Simulation summary

crystal	space group	functional	result
tetragonal PdCuMg2	P4/mmm	DFT (PBEsol)	lowest optical phonon at the zone centre (negative if imaginary) 45.31 cm⁻¹
cubic LiAlC	F-43m	DFT (PBEsol)	mean electron effective mass 0.26 electron masses
trigonal Cs3Nb2BiO9	P-3m1	DFT (PBEsol)	shear modulus (Hill average) 100.2 GPa; Young's modulus (Hill average) 244.1 GPa; elastic constant C11 276.4 GPa; elastic constant C12 77.08 GPa; elastic constant C13 78.50 GPa
monoclinic Au2Ga2SeS3	Cm	DFT (PBEsol)	bulk modulus 33 GPa